Computed values

With BEEF-vdW, we obtain for Zr4SiGeAs2Te4 [I-42m] (remark: doubtful: it includes the strain energy of another functional's geometry) an energy of mixing from Zr2GeAsTe2 and Zr2SiAsTe2 in the P-4m2 structure of 23.10 meV/atom.

Calculations on Ag2Cu3In(010) surface [Cm, #8] (t_film = 7.6 Å) with hybrid DFT (HSE06) (remark: doubtful: it includes the strain energy of another functional's geometry) yield a surface energy of 1.05 J/m².

With r2SCAN+D3(BJ)-ATM, we obtain for Te substituting for I in KICl2 [R-3m] (1 in 7) a substitution energy of 1.24 eV.

With DFT (PBEsol), we obtain for molybdenum-site hafnium (site 1 of 2) in beta-MgMoO4 [C2/m, #12] (sublattice concentration 1/4) a net spin moment of the cell of 2 μB and a largest spin moment on one atom of 0.496 μB.